Computed values

We ran r2SCAN meta-GGA on YIr3Ga2 [P6/mmm] and found that its density is 13.08 g/cm³, its energy above competing phases is -7 meV/atom, its cohesive energy is 5.90 eV/atom and its states at Fermi level is 0.48 per eV per atom.
When BaSrFe₂O₆ [No. 166] is calculated with r2SCAN meta-GGA, the largest atomic moment is 3.58 μB, the magnetisation is 0.28 T and the lead of parallel spins over the best other order is -42 meV per magnetic atom.
Experimentally, MnAlGe (P4/nmm) has a density of 5.65 g/cm³ (tetragonal). We ran DFT (PBE) on MnAlGe [P4/nmm] and found that its density is 6.44 g/cm³, its energy above competing phases is 48 meV/atom and its cohesive energy is 3.83 eV/atom.
When Gd₂MoO₅ [No. 12] is calculated with DFT (PBE), the volume is 14.0 Å³/atom.